Computed values

When H₂O on Mo(321) with 3.0 preadsorbed (CH₃)₃CN per nm² (1.67 nm² cell) is calculated with rev-vdW-DF2 (remark: the layer rearranges into a lower form than its reference; the search may have missed a lower arrangement of the layer), the net QTAIM charge on the adsorbate is -0.05 e, the ΔWF on adsorption is -0.04 eV and the upper end of the adsorbate's harmonic vibrational spectrum is 3559 1/cm.
We ran ωB97X-D3(BJ) on the gas-phase abstraction MoH2(EtCp)2 + CH3 → MoH(EtCp)2 + CH4 and found that its bond length r(Mo–H) (reactant 1, reacting bond) is 1.67 Å, its MBO of the reacting Mo–H bond in reactant 1 is 0.84 and its q(Mo) (Hirshfeld, reactant 1) is 0.35 e.